First-principles data

crystal, space group, system, theory, remark, result
TiCrMnAl intermetallic, "F-43m, No. 216", "(110) slab, film 6.3 angstroms in thickness", rMS-RPBEl, doubtful, DOS within ~0.2 eV of E_F 0.751 states/eV per atom; spin polarization near the Fermi level -24.16 %; largest local spin magnetic moment μ_spin 3.449 μ_B
titanium palladium silicide (TiPdSi), "P-62m, No. 189", -, DFT (PBEsol), -, ΔH_f -0.89 eV per atom
post-perovskite CaSnO3, -, "(110) slab, film 9.0 angstroms in thickness", optB86b-vdW, -, E_vac − E_CBM 4.17 eV
zirconium tantalum carbide (Zr3Ta2C5), -, "(100)-cut slab, film thickness ~14 Å, {211}-oriented with respect to the parent cubic axes, Cr in place of the outermost Ta", HISS, -, calculated E_gap 0.00 eV
VRu4Ge3, I4/mmm, "neutral V-on-Ru antisite, 32-atom cell", DFT-LDA, -, DOS within ~0.4 eV of E_F 0.581 states/eV per atom; spin polarization near the Fermi level 15.61 %; net μ_spin per cell 0.854 μ_B; largest local spin magnetic moment μ_spin 0.477 μ_B
Zr4IrPt intermetallic, "P4/mcc, No. 124", -, optB88-vdW, doubtful: it includes the strain energy of another functional's geometry, ΔH_f -0.75 eV per atom
copper indium chromium sulfide (CuInCrS4), "Imma, No. 74", "iron at the copper position (Fe_Cu), 1/4 substitution", r²SCAN+rVV10, -, DOS within ~0.4 eV of E_F 0.382 states/eV per atom; spin polarization near the Fermi level 49.92 %; net μ_spin per cell 15.03 μ_B; largest local spin magnetic moment μ_spin 3.622 μ_B
ZrSeTe, -, freestanding sheet, HSE06 hybrid DFT, -, calculated largest spacing between adjacent energy levels near the Fermi level 0.448 eV; calculated HOMO-LUMO gap 0.448 eV
zirconium indium nitride (Zr4InN2), "Cmcm, No. 63", "gallium at the indium position (Ga_In), 1/4 substitution", r2SCAN meta-GGA, -, lattice constant a 3.423 angstrom; cell length b 11.35 angstrom; cell length c 11.77 angstrom; average bond length at the dopant site (6 nearest neighbors) 2.808 angstrom; change in average atomic volume -1.326 %
indium gallium phosphide (In3GaP4), "R3m, No. 160", "lead at the indium position (Pb_In) (site 2 of 6), 1/18 substitution", r2SCAN meta-GGA, doubtful, net μ_spin per cell 0.262 μ_B; largest local spin magnetic moment μ_spin 0.042 μ_B
Ag5Al3 intermetallic, "R3m, No. 160", "gallium at the aluminum position (Ga_Al) (site 1 of 3), 1/12 substitution", DFT (PBEsol), -, DOS within ~0.4 eV of E_F 0.279 states/eV per atom
delta-Pd2Al3, P-3m1, "W substituting for Al (6-fold site), 1 in 18", HSE06 hybrid DFT, -, DOS within ~0.4 eV of E_F 0.287 states/eV per atom
GeSb2Se2Te2, "R-3m, No. 166", "(10-11) slab, film 7.1 angstroms in thickness", DFT (PBEsol), -, work function φ 4.55 eV
MnPd7 intermetallic, "Fm-3m, No. 225", "neutral manganese vacancy defect (Vac_Mn), periodic cell with 32 atoms", DFT (PBEsol), not the ground state; doubtful, net μ_spin per cell 18.13 μ_B
AgBS2, "C2/c, No. 15", "(001) slab, film 11.6 angstroms in thickness", DFT-LDA, -, E_vac − E_CBM 4.28 eV
Ba3Sn2BiO9, P-3m1, "neutral Sn vacancy, 30-atom cell", DFT-LDA, "doubtful: a missing or small moment may come from starting with too little spin, or none", DOS within ~0.4 eV of E_F 0.589 states/eV per atom
calcium gallium oxide (CaGa4O7), "C2/c, No. 15", "copper at the gallium position (Cu_Ga) (site 2 of 2), 1/8 substitution", DFT (PBEsol), -, net μ_spin per cell 2 μ_B; largest local spin magnetic moment μ_spin 0.871 μ_B
SbSeCl, "R-3m, No. 166", -, HISS, -, calculated largest spacing between adjacent energy levels near the Fermi level 1.495 eV; calculated HOMO-LUMO gap 1.495 eV
calcium rhodium indium germanide (Ca3RhIn3Ge2), "P-62m, No. 189", "(10-10) slab, film 12.7 angstroms in thickness", r2SCAN meta-GGA, -, work function φ 3.14 eV
CoNi4, I4/m, "(001) surface, 6.9 Å film", EAM (force field), -, surface energy σ 1.92 J m-2
Co2AgAl3, P4/mmm, -, PBEsol+DMFT, -, largest screened d-shell local moment in the paramagnetic phase 0.203 μ_B; instantaneous d-shell moment (maximum over sites) 1.317 μ_B; quasiparticle mass renormalisation 1.369
FeIr2Ni intermetallic, "I-4m2, No. 119", "(100) slab, film 5.5 angstroms in thickness", r2SCAN meta-GGA, doubtful: it includes the strain energy of another functional's geometry, surface energy σ 2.71 J m-2
Ti2MoC2Si, "P6_3mc, No. 186", "aluminum at the titanium position (Al_Ti) (3-fold site), 1/16 substitution", r2SCAN meta-GGA, -, ΔE_sub 2.34 eV
ThAu2Si2, I4/mmm, -, DFT (PBEsol), -, V/N 18.7 Å³/atom
calcium indium silicide (Ca5InSi2), "Fmmm, No. 69", "neutral indium-on-silicon antisite defect (In_Si), periodic cell with 32 atoms", HSE06 hybrid DFT, "doubtful: the average over energy may be far from the value at the Fermi level itself, and can even change the other way", DOS within ~0.4 eV of E_F 0.478 states/eV per atom
Pd2Bi intermetallic, "P-62m, No. 189", "(10-10) slab, film 6.7 angstroms in thickness", DFT (PBEsol), -, surface energy σ 1.01 J m-2
IrNi6Cu2Ag3 intermetallic, "Immm, No. 71", -, optPBE-vdW, doubtful: it includes the strain energy of another functional's geometry, ΔH_f 0.23 eV per atom
indium gallium aluminum phosphide (In5GaAlP7), "R3m, No. 160", "neutral phosphorus vacancy defect (Vac_P) (site 7 of 7), periodic cell with 42 atoms", AK13, doubtful, net μ_spin per cell 1.002 μ_B
Fe6CoNi intermetallic, "R-3m, No. 166", "neutral nickel-on-iron antisite defect (Ni_Fe) (next to 3 Co, 4 Fe and 1 Ni), vs. pure elements, 32 atoms/cell", OFR2, doubtful: it includes the strain energy of another functional's geometry, E_form 0.34 eV
potassium silver arsenide (K3Ag3As2), "R-3m, No. 166", -, HSE06 hybrid DFT, -, arithmetic mean of the Voigt and Reuss shear moduli 10.41 GPa; Hill-averaged Young's modulus 27.21 GPa; C11 40.59 GPa; C12 11.40 GPa; C13 15.78 GPa; C33 45.88 GPa
RuCd2C6N6, P-31m, "As substituting for N, 1 in 18", DFT (PBEsol), doubtful: the cell isn't fully relaxed, ΔE_sub 3.26 eV
Au3Ag, P63/mmc, "neutral Au vacancy, 24-atom cell, Ag-rich", TM, -, E_form 1.15 eV